DFT results

GGA-PBE predicts that eta-Ta2N3 has a N(E) within ~0.4 eV of EF of 0.268 states/eV per atom.

GGA-PBE predicts that a neutral S vacancy (next to 4 Cd) in MgCd3S4 [Amm2] (32-atom cell, from the pure elements) has an energy of formation of 2.61 eV.

GGA-PBE predicts that an In-for-Si substitution in tetragonal tungsten disilicide [I4/mmm] (1 out of 18) has a unit-cell edge length a of 3.248 Å, a cell parameter along the c axis of 7.964 Å, a ⟨d⟩ from the doped site to its 10 NNs of 2.718 Å and a volume change per atom of 2.531 %.

GFN1-xTB (tight binding) gives Al3GaSbAs3 [R3m] an average volume per atom of 23.2 Å^3/atom.